amorphous oxide of indium and lanthanum, metal atomic ratio 5:1 / DD-PBE0 (remark: a learned potential made the glass; not checked against measurements; larger cells give narrower gaps) / computed band gap with tail states: 3.13 eV
the aqueous cleavage of the In-N bond of InCl2(H2O)-NHIn(OH)2(H2O) (a cluster model of InN) by HF2⁻, 3 further explicit waters, etchant at 1 mol/L, a path on which the metal first binds the new group / PBE0-D3(BJ)/SMD//B3LYP-D4 (remark: this method missed its lab check; the change with temperature is unreliable; the metal has fewer neighbors than in many solids, so may react far more easily than its film; the metal may hold too few waters; ωB97M-V's barriers on metals are below measured ones; forms with a further bridge, which can be much lower, were left out) / log10 of the reaction rate per bond in 1/s from the Eyring equation at 80 °C with 1 M etchant: 3.5
wurtzite gallium(III) nitride [P6₃mc], lithium–manganese defect pair (LiGa–MnGa), charge 0, Cs symmetry, local vibrational mode: the 2nd highest of 7, mostly of atoms other than the defect's Li / RPBE at r2SCAN's lattice (remark: may lie within the host's longitudinal optical band) / vibrational frequency in the harmonic approximation: 733 cm^-1
tantalum monocarbide [Fm3̄m], freestanding nanowire (growth direction [100], diameter 1.01 nm), wire stoichiometry Ta₁₆C₁₆, 32 atoms in the 1D unit cell / PBEsol on rescaled r2SCAN geometries (remark: this method missed its lab check on elements' work functions) / Φ: 3.76 eV
polar orthorhombic (Pca21) Hf0.5Zr0.5O2 with La on 3.12% of the cation sites and H on 1.56% of the anion sites, stress-free, one quasi-random Zr16Hf15LaO63H cell / hybrid DFT (HSE06) (remark: not checked against measurements) / average high-frequency dielectric constant ε_∞: 4.56
wurtzite aluminum nitride, iridium on the aluminum site (IrAl), charge +1, spin 1/2, about C1 symmetry, nucleus: N with 3 Al at 1.87 to 1.92 Å and 1 Ir at 1.99 Å, 1.99 Å from the atom with the most spin / PBEsol on HSE06 geometries / ¹⁴N isotropic hyperfine coupling constant: 8.27 MHz / nitrogen-14 anisotropic hyperfine parameter (A∥ − a)/2: 6.07 MHz / ¹⁴N quadrupole coupling constant e²qQ/h: 2.51 MHz / net unpaired spin inside the atomic Voronoi polyhedron: 0.117 electrons
HfO₂(1̄11) (monoclinic, clean surface), ordered monolayer of the phosphonic acid C7H9O3P (R-PO(OH)2 → RPO3H* + H*, R = benzyl, H* on a surface anion), molecules packed at 4.58 per nm², 2 to a cell / rev-vdW-DF2 (remark: this kind of calculation missed its lab check; such tilts were far too large; a proton has passed between the heads, so the equation gives their average form) / average tail tilt angle from the surface normal: 17.5 degrees
corundum (aluminum oxide), hafnium–vacancy defect pair (HfAl–VO), charge 0, spin 1/2, about C1 symmetry, nucleus: O with 3 Al at 1.83 to 1.96 Å and 1 Hf at 2.14 Å, 2.14 Å from the atom with the most spin / PBEsol on HSE06 geometries / isotropic part of the ¹⁷O hyperfine tensor: -8.74 MHz / electron–nuclear dipolar coupling constant T for ¹⁷O (A∥ = A_iso + 2T): -6.25 MHz / nuclear quadrupole coupling constant of ¹⁷O: 2.46 MHz / net unpaired spin inside the atomic Voronoi polyhedron: 0.053 electrons
non-crystalline GeSe, reaction Ge-Se + CH3OH → Ge-OCH3 + H-Se of one molecule with one Ge-Se bond, at one 2.41 Å bond picked for a low transition state and for a low product, with the attacked Ge bonded to 1 Se and 3 Ge, and the leaving Se to 2 Ge at an angle of 113° to the bond / r2SCAN+rVV10 (remark: this method missed its lab check on reaction energies; a learned potential made the glass; the attacked bond doesn't fully break) / ΔE_r with respect to the isolated gas molecule and the empty glass host (exothermic if < 0): 0.45 eV
hydroxylated w-ZnO(0001) with a bridging OH coverage of 5.6 nm⁻², Cl atom (bonded to Si; one of 2 alike) of intact adsorbed SiHCl3, 0.92 nm⁻² coverage / PBEsol ΔSCF on r2SCAN+rVV10 geometries (remark: not checked against measurements; the slab has an unscreened polarization field; at best metastable, as a reacted form is lower; a bond of the surface opens) / Cl 2p3/2 core-level shift (CLS) from the line of Cl bound to Si in gas-phase SiHCl₃: -4.02 eV
a-InGaZnO (In:Ga:Zn = 3:1:1), O atom (bonded to 2 In and 1 Zn; 2.99 Å from the defect) at an O vacancy with one H 4.0 Å away (charge -1; as H on metal; the missing O was bonded to 2 In and 2 Zn; the metals nearest to the vacant site are Ga at 1.6 Å, In at 1.6 Å, Zn at 2.1 Å, Ga at 3.2 Å and Zn at 3.4 Å) / HSE06 on r2SCAN geometries (remark: such values missed their lab check; a learned potential made the glass; it may ionize in a larger cell; metals trap two of the electrons, and in HSE06 such forms are almost never as stable as charge +1; the sign means little, as η is near 1) / C_Q(¹⁷O): 3.40 MHz
Sn_Ga-H complex near the a-HfO₂/a-InGa₃Zn₂O₈ interface, a-InGa₃Zn₂O₈ side of interface 1, d = 1.2 Å / DFT (r2SCAN) (remark: one site in one model; a metastable level in HSE06; the glass itself may hold the carrier; includes a wider rearrangement of the stack; its depth differs with its charge; the same calculation in HSE06 missed its lab check) / (+1/0) charge transition level above the a-InGa₃Zn₂O₈ VBM: 1.21 eV
dinickel silicide [Pnma], vacancy-mediated iridium diffusion, Ni-site species + V_Ni pair, cell setting with b < a < c / optB86b-vdW on r2SCAN geometries (remark: not checked against measurements) / E_b(solute–vacancy), with E_b > 0 for attraction: 0.13 eV
aqueous-phase scission of the Si-O linkage by H₃PO₄ in the Si(OSiH₃)₂(CH₃)-OSiH₃ cluster representing a low-κ SiCOH dielectric, 3 added explicit waters, c(etchant) = 1 mol/L, along the associative path / ωB97M-V/C-PCM//B3LYP-D4 (remark: this method missed its lab check; the change with temperature is unreliable) / log10 of the reaction rate per bond in 1/s from the Eyring equation at 80 °C with 1 M etchant: -2.8 / log10 of the reaction rate per bond in 1/s from the Eyring equation at 160 °C with 1 M etchant: -1.9
β-ZrF₄ (1̄11) facet, reaction Zr* + 4 F* + SiH4(g) → Zr vacancy + ZrHF3(g) + SiH3F(g) at a top Zr atom (originally bonded to 6 F), in-plane supercell area: 1.80 nm2 / rev-vdW-DF2//r2SCAN+rVV10 (remark: r2SCAN+rVV10 missed its lab check on which materials etch) / overall reaction energy per removed atom: 3.13 eV
dissociation of adsorbed CH₃CH₂OH into adsorbed CH₃CH₂O and H on Ir(111) at an EtCp precoverage of 1.9 nm⁻², periodic surface cell of 1.61 square nanometres / RPBE//rev-vdW-DF2 (remark: any barrier to entering the layer is left out) / transition-state energy relative to the gas-phase reactant: 1.02 eV
V_O–2H complex near the interface of a-La₂O₃ on a-SiO₂, a-SiO₂ side of interface 1, d = 1.6 Å / hybrid DFT (HSE06) (remark: one site in one model; not checked against measurements) / interstitial-H binding energy (positive if bound) relative to 2 separate H_i 3.5 Å into amorphous SiO₂, Fermi energy at the a-La₂O₃ CBM: -0.44 eV
(0001) surface of β-Si₃N₄ bearing 6.0 NH₂ and 6.0 NH per square nanometer, band of the symmetric N-H stretch of NH2 bonded to Hf (the lower in wavenumber of 2 such; one mode per cell) at the reacting site before the step N-HfCl(NH2)2* + NH3 → N-Hf(NH2)3* + HCl (earlier: HfCl4 binds at N-H and loses Cl as HCl, then NH3 replaces the grafted group's Cl with NH2, releasing HCl (twice)), slab model with a cell area of 1.5 nm² / r2SCAN+rVV10 / bond length averaged over the stretching bonds: 1.019 Å / Cartesian force constant of the bonded pair projected onto the bond axis: 39.6 eV/Å²
baddeleyite (zirconium dioxide), ruthenium on the zirconium site (RuZr), charge +1, spin 3/2, about C1 symmetry, nucleus: Zr with 7 O at 2.05 to 2.33 Å, 3.37 Å from the atom with the most spin / DD-PBE0 on HSE06 geometries / net unpaired spin inside the atomic Voronoi polyhedron: 0.005 electrons
Si0.5Ge0.5(100)-(2×1), with one H on each dimer atom, band of the rock of CH3 bonded to Si (the 3rd highest in wavenumber of 3 such; one mode per cell) at the reacting site after the step Si-H* + SiMe3(NMe2) → Si-SiMe3* + HNMe2, 1.2 nm² cell / DFT-PBEsol (remark: not checked against measurements; one random arrangement of the alloy; the product may have lower forms; rough, from few k-points) / per-cell infrared absorption intensity summed over x and y in the surface plane: 0.2 km/mol
non-crystalline Ga-Zn oxide of metal composition Ga:Zn = 2:1, O atom (bonded to 1 Ga and 2 Zn; 3.15 Å from the defect) at interstitial H (charge -1; as H on metal; nearest metals Zn at 1.6 Å, Ga at 1.9 Å, Ga at 2.9 Å, Ga at 2.9 Å and Ga at 3.0 Å) / DFT (r2SCAN) (remark: not checked against measurements; a learned potential made the glass; usually not the lowest form at this charge; without the cell's charged background, about 0.2 eV higher per unit of positive charge; with the core hole its sign may differ) / O 1s binding energy shift without final-state effects, relative to the O average in the defect-free film: -0.91 eV / initial-state chemical shift of the O 1s XPS binding energy from the same atom's defect-free value: -0.20 eV
non-crystalline In-Ga oxide of metal composition In:Ga = 1:5, O atom (bonded to 1 In and 2 Ga; 2.63 Å from the defect) at interstitial H (charge -1; as H on metal; nearest metals Ga at 1.6 Å, In at 2.3 Å, Ga at 3.0 Å, In at 3.1 Å and Ga at 3.2 Å) / HSE06 on r2SCAN geometries (remark: such values missed their lab check; a learned potential made the glass; usually not the lowest form at this charge) / C_Q(¹⁷O): 4.55 MHz
reaction RhCp(CO)* → Rh(Cp)* + CO* on Rh(100) / optB88-vdW//rev-vdW-DF2 (remark: this method puts whole depositions too far uphill; a ligand is bound by another atom than usual; an adsorbate's ring lies on the surface, and has nearly left its metal) / reaction energy for separately adsorbed reactants and products: -0.09 eV
bare Mo(110), band of the symmetric Mo-C stretch of C bonded to two C and two Mo (mixed with the symmetric Mo-C stretch of CH bonded to two C and two Mo; skeletal bend at CH bonded to two C and two Mo; one mode per cell) at the reacting site after the step C5H5* → C5H4* + H* (earlier: Cp is adsorbed alone), 1.1 nm² cell / DFT-PBEsol (remark: such values missed their lab check in r2SCAN+rVV10; the product may have lower forms) / vibrational frequency in the harmonic approximation: 409 cm^-1
Ta substituting for one Si atom at a depth of 3.8 Å in Co/Si-terminated CoSi₂(110) / r2SCAN+rVV10 on rescaled rev-vdW-DF2 geometries (remark: the same calculation in rev-vdW-DF2 missed its lab check on pure metals) / Ta_Si defect formation energy with chemical potentials from solid Ta and solid Si: 0.62 eV
interstitial H near the interface of amorphous HfO2 on amorphous Al2O3, 1.1 Å into the amorphous Al2O3 from interface 1, bonded to 1 O at charge +1, bonded to 1 Al + 1 Hf at charge -1 / hybrid DFT (HSE06) (remark: one site in one model; this method missed its lab check) / a_iso (1H, atom with the most spin, q = 0): 1338.4 MHz
Br-terminated Si(100)-(2×1) (one Br per dimer atom), one impact of a neutral 15 eV Ar atom, impinging along the normal, 0.1 Å off the middle of the widest gap between top atoms, lateral distances 1.90 Å to Si sitting 1.2 Å below the top and 0.15 Å to Si sitting 2.5 Å below the top, 0 K slab, depths referenced to the host's top atom (positive below, negative above) / r2SCAN molecular dynamics (remark: the total energy wasn't well conserved; one trajectory, not a mean) / net potential-energy increase ΔE_p after 163.8 fs: 12.12 eV / net potential-energy increase ΔE_p after 370.8 fs: 8.86 eV / net potential-energy increase ΔE_p after 577.5 fs: 5.99 eV
polar orthorhombic (Pca21) Hf0.5Zr0.5O2, (101) film at 0% biaxial strain, one quasi-random Hf16Zr16O64 cell, uniform polarization reversal with the polar and spacer layers swapping roles / DFT (r2SCAN) (remark: the same calculation in r2SCAN+rVV10 missed its lab check; another path to the same state is lower; real films switch at far lower fields) / homogeneous-switching coercive field from the path's steepest slope, forward: 12.6 MV/cm / theoretical intrinsic coercivity from the steepest slope of the polarization-reversal path, backward: 12.4 MV/cm
the aqueous cleavage of the Hf-O bond of Hf(OSiH3)2(OH)-OSiH3 (a cluster model of a silicate of Hf) by H3PO4, 3 further explicit waters, etchant at 1 mol/L, a path on which the metal first binds the new group / ωB97M-V/C-PCM//B3LYP-D4 (remark: this method missed its lab check; includes the metal's uptake of water; the metal may hold too few waters; forms with a further bridge, which can be much lower, were left out) / free energy of the pre-reaction complex with respect to the isolated reactants at 25 °C: -76.5 kJ/mol / free energy of the Hf–O bond-forming transition state TS1 relative to the isolated reactants at 25 °C: -33.9 kJ/mol / ΔG for forming the first intermediate, with the bond unbroken and a new non-water ligand on the metal, from the separate reactants at 25 °C: -108.4 kJ/mol / G(TS2, 2 H transfers) − G(separated reactants) at 25 °C: -73.7 kJ/mol / G(INT2) − G(separated reactants) at 25 °C (bond intact, new non-aqua ligand on the metal): -79.4 kJ/mol / free energy of the third transition state (Hf-O bond breaking) with respect to the isolated reactants at 25 °C: -43.8 kJ/mol
non-crystalline In-Ga oxide of metal composition In:Ga = 1:2, O atom (neighbours Ga at 1.86 Å (which has 4 O), Ga at 1.88 Å (5 O), In at 2.10 Å (5 O)), no defects, quench #1, broadening = 1 eV, energy calibrated to expt. ZnO peak / r2SCAN with half a core hole (remark: such values missed their lab check; a learned potential made the glass) / E_onset (O K-edge, σ = 0.25 Mb): 531.88 eV / O K-edge XAS centroid (528–548 eV): 539.35 eV / X-ray absorption peak energy E_p (O K edge, 1st of 3 peaks): 534.2 eV / energy position of oxygen K-edge XANES peak 2 of 3: 536.0 eV / O K-edge XAS peak energy E_peak (3rd of 3): 541.9 eV
amorphous In-Ga-Zn oxide (In:Ga:Zn = 2:1:2), Zn atom (neighbours O at 1.87, 1.95, 1.98 and 1.99 Å; nearest metal Zn at 2.59 Å; 2.16 Å from the defect) at an O vacancy with one H 3.8 Å away (charge 0; as H on metal; the missing O was bonded to 2 In and 1 Zn; the metals nearest to the vacant site are Zn at 1.6 Å, Ga at 1.8 Å, Zn at 2.2 Å, Zn at 3.1 Å and In at 3.1 Å) / HSE06 on r2SCAN geometries (remark: not checked against measurements; a learned potential made the glass; the isotropic part lacks core polarization; this form is never the stable one in HSE06) / isotropic part of the ⁶⁷Zn hyperfine interaction: -9.9 MHz / ⁶⁷Zn hyperfine coupling A_xx (smallest-magnitude principal value): -9.5 MHz / principal ⁶⁷Zn hyperfine coupling constant of intermediate magnitude: -9.7 MHz / ⁶⁷Zn hyperfine coupling A_zz (largest-magnitude principal value): -10.4 MHz
dissociation of adsorbed Cu(hfac)(cod) into adsorbed Cu(cyclo[CCH₂CH₂CHCHCH₂CH₂CH])(hfac) and adsorbed H on Al-terminated θ-CuAl₂(001) carrying 3.8 preadsorbed CH₃ per nm², 1.83 nm² cell, cod: 1,5-cyclooctadiene, hfac: hexafluoroacetylacetonate / harmonic transition-state theory on rev-vdW-DF2 (remark: this method missed its lab check on clean surfaces' barriers; the surface itself rearranges; a bond is so stretched that an adsorbate may be little more than its pieces; an adsorbed state may be short-lived; it may split as it lands; the search may have missed a lower arrangement of the layer; the barrier may be too low, as DFT didn't follow the whole path; may be too fast, as any rise to the separated fragments isn't counted) / log10 k_fwd (s⁻¹) at 200 °C: -0.1 / log10 k_fwd (s⁻¹) at 300 °C: 2.1 / log10 k_fwd (s⁻¹) at 400 °C: 3.6